Calculated properties

- YAlSi (I41md, #109): r²SCAN mean Bader charge (Y) 1.56 e, mean Bader charge (Al) 1.12 e, mean Bader charge (Si) -2.69 e
- SrRhPdP2 (I-4m2, #119): r²SCAN mean Bader charge (Sr) 1.38 e, mean Bader charge (Rh) -0.24 e, mean Bader charge (Pd) -0.21 e, mean Bader charge (P) -0.46 e
- IrZn (P-6m2, #187): r²SCAN mean Bader charge (Ir) -0.53 e, mean Bader charge (Zn) 0.53 e
- K4IO6 (R-3c, #167): r²SCAN mean Bader charge (K) 0.86 e, mean Bader charge (I) 3.59 e, mean Bader charge (O) -1.17 e
- LaGa2Al (Cmcm, #63): r²SCAN mean Bader charge (La) 1.36 e, mean Bader charge (Ga) -0.84 e, mean Bader charge (Al) 0.32 e
- Hf4AuC2 (Cmcm, #63): r²SCAN mean Bader charge (Hf) 1.67 e, mean Bader charge (Au) -2.19 e, mean Bader charge (C) -2.25 e
- Tb3Ir4Ge13 (Pm-3n, #223): r²SCAN mean Bader charge (Tb) 1.65 e, mean Bader charge (Ir) -1.16 e, mean Bader charge (Ge) -0.02 e
- Sr8ZnBi5 (I-4): r2SCAN+rVV10 mean Bader charge (Sr) 1.34 e, mean Bader charge (Zn) -0.97 e, mean Bader charge (Bi) -1.96 e
- CsAgBr2 (Cmcm, #63): r2SCAN+rVV10 mean Bader charge (Cs) 0.84 e, mean Bader charge (Ag) 0.47 e, mean Bader charge (Br) -0.66 e
- C16H16CaO5S (Cmc21, #36): r2SCAN+rVV10 mean Bader charge (Ca) 1.67 e, mean Bader charge (H) 0.08 e, mean Bader charge (C) 0.15 e, mean Bader charge (O) -1.32 e, mean Bader charge (S) 1.26 e
- BaPt2In3 (C2/m, #12): r²SCAN mean Bader charge (Ba) 1.29 e, mean Bader charge (Pt) -1.28 e, mean Bader charge (In) 0.42 e
- wurtz-kesterite copper zinc silicon sulfide: r²SCAN mean Bader charge (Cu) 0.54 e, mean Bader charge (Zn) 0.97 e, mean Bader charge (Si) 2.63 e, mean Bader charge (S) -1.17 e
- UNpBr6 (C2/m, #12): r2SCAN+rVV10 mean Bader charge (U) 2.01 e, mean Bader charge (Np) 1.98 e, mean Bader charge (Br) -0.67 e
- TaVGaC (P-3m1, #164): r²SCAN mean Bader charge (Ta) 1.28 e, mean Bader charge (V) 1.25 e, mean Bader charge (Ga) -0.63 e, mean Bader charge (C) -1.90 e
- KFeTiSe3 (P21/m, #11): r²SCAN mean Bader charge (K) 0.82 e, mean Bader charge (Fe) 0.73 e, mean Bader charge (Ti) 1.65 e, mean Bader charge (Se) -1.07 e
- C10H20I2Si2 (P-1, #2): r2SCAN+rVV10 mean Bader charge (Si) 2.93 e, mean Bader charge (C) -0.66 e, mean Bader charge (H) 0.03 e, mean Bader charge (I) 0.07 e